Calculated properties

Compound, System, Functional, Mean bond length from W to the ligand's phenolic O [angstrom], Average W–O(oxo) bond length [angstrom], Average W–OH bond length [angstrom], Number of H-bonds donated by the solute to the outer waters, Total number of HBs accepted from the outer solvating waters
[WO2(C6H5O)(OH)2]⁻(aq), "trigonal bipyramidal, singlet, ligand bound by 1 phenolic O; ligand, in any protonation state: phenolate", B3LYP-D4/C-PCM with 12 explicit outer waters, 2.007, 1.753, 1.960, 1, 5